## cubic silicon (Fd-3m, No. 227), cleavage along a (111) plane decorated with Ni interstitials, 1.95 Ni atoms/nm² (1 per 4 primitive surface cells), charge-neutral supercell, cleaved between atomic layers 2.36 Å apart
r²SCAN results
remark: not checked against measurements
change in the rigid work of separation per Ni atom (from the pure crystal's): 0.43 eV
peak traction (in rigid separation): 20.5 GPa
relative change in the peak traction (from the pure crystal's): -8.0 %